First-principles data

According to r2SCAN, the (100) surface of Nd6DySe8 [Fm-3m] has an adsorption energy of intact H2 (r²SCAN) of -0.12 eV.